At the DFT-PBEsol level, NiBa<sub>2</sub>P<sub>2</sub> (space group I4/mmm) (external pressure of 2 GPa) shows a total magnetic moment per atom of 0.12 μB/atom.